First-principles data

With PBEsol ΔSCF on r2SCAN+rVV10 geometries, we obtain for a surface Si atom (bonded to 3 N, and to O of the adsorbate; 0.2 Å above the adsorbate-free surface's top heavy atom) beside intact adsorbed MeOH on clean β-Si3N4(10-10) surface (surface coverage 0.76 nm⁻²) (remark: its lab check passed, but had no case like this) a core-level Si 2p3/2 binding energy (from the vacuum level of the adsorbate-free surface, calibrated to one measured line) of 108.27 eV and a core-level Si 2p3/2 binding-energy shift (relative to the substrate's own line) of 1.00 eV.